First-principles data

formula; symmetry; theory; result
Au1 K1 Se1; Cmcm; r2SCAN+rVV10; calculated lowest direct bandgap including spin-orbit interaction 2.37 eV
Cl6 Cs1 Na1 Np1; P3̄1c; r2SCAN+U; magnetization 0.10 T
H1 In1 Th1; Cmcm; r²SCAN; resistivity × MFP, worst axis 41.6 ×10⁻¹⁶ Ω m²
Ni6GaGe; P4/mmm; r²SCAN; "imaginary part of the interband dielectric function at 0.5 eV 29; imaginary part of the interband dielectric function at 0.75 eV 74; imaginary part of the interband dielectric function at 1 eV 83; imaginary part of the interband dielectric function at 1.25 eV 71; imaginary part of the interband dielectric function at 1.5 eV 50; imaginary part of the interband dielectric function at 2 eV 27"